Computed values

r²SCAN run on Be12Sb4O21 (P31m) finished: E_f = -2.43 eV per atom
r²SCAN run on Ho2Mn2Fe2Si2BC (C2/m) finished: V/N = 13.9 Å³ per atom